First-principles data

| Crystal | Symmetry | System | expt. | Functional | Remark | Result |
|---|---|---|---|---|---|---|
| monoclinic HfO2 | P21/c | Y on Hf's site | - | DFT-HSE06 | the host's gap may be too narrow; not checked against measurements | E(−1/+1) - E_VBM 0.81 eV; E_CBM - E(−1/+1) 4.91 eV |
| C-type yttrium oxide | - | Ge_Y defect, on Y bonded to 6 O at 2.28 Å on average, magnetization 0 μB per cell at charge +1 and 1 μB per cell at charge 0 | - | DD-r2SCAN | one charge is never the lowest (negative U) | E(0/+1) - E_VBM 5.02 eV; E_CBM - E(0/+1) 1.79 eV |
| alpha-quartz silica | - | nearest-neighbor V_O–C_Si pair, total spin moment of 1 μB in the +1 charge state and 0 μB in the 0 charge state, with a metastable structure in the +1 charge state | - | HISS | one charge is never the lowest (negative U); this method missed its lab check | E(0/+1) - E_VBM 3.86 eV; E_CBM - E(0/+1) 5.11 eV |
| tetragonal hafnium silicate (HfSiO4) | #141 | Pd_i defect | - | DD-RSH-CAM | a lower state may be missing; less sure for a partly filled d or f shell; this method missed its lab check | E(+3/+4) - E_VBM 1.27 eV; E_CBM - E(+3/+4) 7.62 eV; E(+2/+3) - E_VBM 1.99 eV; E_CBM - E(+2/+3) 6.91 eV; E(+1/+2) - E_VBM 3.29 eV; E_CBM - E(+1/+2) 5.60 eV |
| luzonite-type Ga0.75Al0.25As | - | Be_Ga defect, ordered phase of the alloy | - | HSE06 + a hydrogenic model with r2SCAN's band mass | not checked against measurements | E(−1/0) - E_VBM 0.04 eV; E_CBM - E(−1/0) 1.63 eV |
| rhombohedral lanthanum aluminate | - | Pd_La defect | - | G₀W₀@r2SCAN + r2SCAN relaxation energies | less sure for a partly filled d or f shell; r2SCAN misplaces the host's 4f levels; the host's gap may be too narrow; not converged with the cell's size; not checked against measurements | E(0/+1) - E_VBM 0.87 eV; E(−3/−2) - E_VBM 4.73 eV |
| rock-salt PbSe | Fm-3m | Gd on Pb's site | - | HSE06 + a hydrogenic model with r2SCAN's band mass | spin-orbit coupling matters here, and is left out; this method missed its lab check; 4f levels left out | E(0/+1) - E_VBM 0.72 eV; E_CBM - E(0/+1) 0.00 eV |
| AlSb | F-43m | interstitial B | - | DD-RSH-CAM | a charge may not be stable; a lower state may be missing; spin-orbit coupling matters here, and is left out; this method missed its lab check | E(−2/−1) - E_VBM 1.58 eV; E_CBM - E(−2/−1) 0.21 eV |
| cubic La2O3 | Ia-3 | In on La's site, on the 8a site with 6 O neighbours at a mean 2.45 Å | - | r2SCAN with HSE06 band edges | r2SCAN misplaces the host's 4f levels; the host's gap may be too narrow | E(−2/0) - E_VBM 3.86 eV; E_CBM - E(−2/0) 1.07 eV |
| tausonite (strontium titanate) | - | Ir_Sr defect | - | G₀W₀@r2SCAN + r2SCAN relaxation energies | spin-orbit coupling matters here, and is left out; less sure for a partly filled d or f shell; the host's gap is unsure; not converged with the cell's size; not checked against measurements | E(−1/+1) - E_VBM 2.56 eV |
| alpha-quartz germanium dioxide | #152 | Cd_Ge defect | - | DFT-HSE06 | not converged with the cell's size; the carriers may be the host's own; a charge may not be stable; the host's gap may be too narrow | E(+3/+4) - E_VBM 0.62 eV; E_CBM - E(+3/+4) 4.96 eV |
| interstitial La in Si-rich a-SiN:H (13 at.% H) | - | averaged over cells with only the lowest-energy site of each counted | - | HSE06 on r2SCAN geometries | not checked against measurements; the glass is a bond-switching model | E(+1/+3) - E_VBM 0.72 eV |
| β-Ga2O3 | C2/m | Mg on Ga's site next to S on O's site, in its lowest form at each charge | - | DFT-r2SCAN | the pair may not be bound; not checked against measurements | E(−1/+1) - E_VBM 1.13 eV; pressure coefficient of the (+1/-1) charge transition level with respect to the valence band edge 6 meV/GPa; pressure coefficient of EC − ε(+1/-1) 39 meV/GPa |
| cubic ordered AlSb0.75As0.25 | #215 | Si_i defect, ordered phase of the alloy | - | DD-RSH-CAM | a lower state may be missing; spin-orbit coupling matters here, and is left out; a charge may not be stable; this method missed its lab check | E(−2/0) - E_VBM 1.44 eV; E_CBM - E(−2/0) 0.03 eV |
| monoclinic BiSbTe3 | #10 | H_i defect, ordered phase of the alloy | - | DD-RSH-CAM | an unsure finite-size correction; a charge may not be stable; a lower state may be missing; spin-orbit coupling matters here, and is left out; this method missed its lab check | E(−1/+1) - E_VBM 0.42 eV; E_CBM - E(−1/+1) 0.05 eV |
| extra yttrium atom in H-free silicon oxycarbide glass containing 9% C | - | averaged over cells with only the lowest-energy site of each counted | - | DFT-r2SCAN | not checked against measurements; the glass is a bond-switching model | E(0/+1) - E_VBM 3.68 eV |
| an extra Ru atom in amorphous SiBCN with 8% H | - | mean over cells' lowest sites | - | HSE06 on r2SCAN geometries | not checked against measurements; the glass is a bond-switching model; the guest binds to a flaw of the glass in some cells; charge or spin leaves the guest in some cells | E(+1/+2) - E_VBM 1.26 eV |
| cubic diamond (carbon) | - | Na_C defect, total spin moment of 0 μB in the +1 charge state and 1 μB in the 0 charge state, with a metastable structure in the 0 charge state | - | HISS | the spin is unsure; may be a broken-symmetry spin state; this method missed its lab check | E(0/+1) - E_VBM 2.15 eV; E_CBM - E(0/+1) 3.87 eV |
| rhombohedral yttrium oxyfluoride | #166 | S_F defect | - | r2SCAN with HSE06 band edges | an unsure finite-size correction; the host's gap may be too narrow; this method missed its lab check | E(+3/+5) - E_VBM 1.90 eV; E_CBM - E(+3/+5) 4.74 eV; E(+1/+3) - E_VBM 1.91 eV; E_CBM - E(+1/+3) 4.73 eV |
| wurtzite ZnO | P63mc | Fe on Zn's site, net spin 5 μB at charge +1 and 4 μB at charge 0 | ZnO (P63mc): defect level below the conduction band = 1.4 eV (single crystal, for Fe, deep donor, Fe3+ to conduction band, optical ionisation threshold), defect level below the conduction band = 0.2 eV (for Fe, donor, Fe on Zn site, E2 level, apparent energy lowered by electric field, DLTS) | DD-r2SCAN | - | E(0/+1) - E_VBM 3.04 eV; E_CBM - E(0/+1) 0.31 eV |
| 3C-gallium phosphide | - | nearest-neighbor Zn_Ga–O_P pair, ground-state configuration in each charge state | - | DFT-HSE06 | the pair may not be bound; not checked against measurements | E(−2/0) - E_VBM 1.97 eV; pressure coefficient of the (0/-2) charge transition level with respect to the valence band edge -6 meV/GPa; pressure coefficient of EC − ε(0/-2) -14 meV/GPa |
| B-niobium pentoxide | - | Co_i defect | - | r2SCAN with HSE06 band edges | a lower state may be missing; less sure for a partly filled d or f shell; an unsure finite-size correction; the host's gap is unsure | E(+4/+5) - E_VBM 0.62 eV; E_CBM - E(+4/+5) 3.44 eV |
| 3C-silicon carbide | #216 | Be_Si defect, spin state with total moment 2 μB for defect charge 0 and 1 μB for defect charge -1 | SiC (6H, P63mc): defect level above the valence band = 0.6 eV (for Be, acceptor, deep Be centres with adjacent C vacancy), defect level above the valence band = 0.6 eV (for Be, acceptor, one of several levels listed) | DFT-HSE06 | the spin is unsure | E(−1/0) - E_VBM 0.44 eV; E_CBM - E(−1/0) 1.79 eV |
| alpha-alumina | - | nearest-neighbor V_O–C_O pair, spin state with total moment 0 μB for defect charge 0 and 1 μB for defect charge -1 | - | DFT-r2SCAN | this method missed its lab check | E(−1/0) - E_VBM 4.12 eV; E_CBM - E(−1/0) 3.03 eV |